Task: estimate the DFT (r2SCAN) result for orthorhombic ScCm2TaO7 (Imma).
Answer: distance to the next valence band of its spin 0.23 eV

Q: What does r2SCAN+rVV10 give for triclinic Nb2Br8Cl (P-1)?
A: The distance to the next valence band of its spin is 1.35 eV.

Task: estimate the r2SCAN+U+rVV10 result for triclinic Cr2XeF10 (P-1).
Answer: distance to the next valence band of its spin 0.00 eV and distance to the valence top of the other spin 0.01 eV

Q: What does r2SCAN+rVV10 give for triclinic CsRuHBr6 (P-1)?
A: The distance to the next valence band of its spin is 0.21 eV.